- ZnSnO2 (P4mm): PBE+D3(BJ) (remark: doubtful) CBM effective mass 0.32 m₀
- AlCu2Ir (P4/mmm, no. 123): MACE-MPA-0 (machine-learned potential) atomic volume 13.0 Å³/atom
- GaIn6P7 (R3m), -0.8% biaxial strain in the (0001) plane: PBEsol hole conductivity effective mass (directional harmonic mean) 0.132 m₀, E(ε) − E(0) 1.413 meV atom⁻¹, ⟨σ_∥⟩ (tension positive) -1.159 GPa
- L12 PdAu3 (Pm-3m), -1.5% uniaxial strain along [001]: PET-OMat-S (machine-learned potential) E(ε) − E(0) 0.387 meV atom⁻¹, uniaxial normal stress (compression negative) -0.494 GPa
- GeSnSeTe (P-6m2, no. 187): rev-vdW-DF2 formation enthalpy -0.15 eV per atom
- Sn2Ni3PtSi2 (Pm, no. 6): PBE density of states within about 0.2 eV of the Fermi energy 0.301 states/eV per atom
- tungsten(IV) sulfide (WS2), sheet, biaxial strain ε_∥ = +2%: WC E_vac − E_VBM 5.66 eV
- AlIn6P4As3 (R3m, no. 160), +1% axial strain along [0001] at fixed cross-section: PBEsol (remark: doubtful: the gap is so narrow that the bands may be crossed or inverted) computed energy band gap 0.08 eV